DFT results

diamond-cubic Ge [Fd-3m], vacancy of Ge next to a vacancy of Ge, at the measured lattice, charge -1, spin 1/2, about Cs symmetry, nucleus: Ge with 4 Ge at 2.45 to 2.54 Å, 3.97 Å from the atom with the most spin, mean of 2 alike by HSE06 (remark: this charge is never the stable one; may be spin-contaminated; the isotropic part lacks core polarization) → isotropic hyperfine coupling A_iso of the ⁷³Ge nucleus -9.02 MHz, anisotropic ⁷³Ge hyperfine coupling constant b (A∥ = a + 2b) -1.20 MHz
zincblende Si0.5Ge0.5, C substituting for Si paired with a Si vacancy defect (C_Si–Vac_Si), an ordered alloy, charge +1, spin 1/2, about Cs symmetry, nucleus: Ge with 1 C at 2.07 Å and 2 Si at 2.47 Å, with the most spin by DD-PBE0 on HSE06 geometries (remark: sensitive to the k-mesh; the isotropic part lacks core polarization) → isotropic hyperfine coupling A_iso of the ⁷³Ge nucleus -122 MHz, anisotropic ⁷³Ge hyperfine coupling constant b (A∥ = a + 2b) -15.0 MHz